DFT results

crystal  symmetry  case  theory  density of states within about 0.2 eV of the Fermi level [states/eV per atom]
CoPt2NiSi4  Pm, no. 6  using the CoPt2NiGe4 cell parameters  MS2  0.352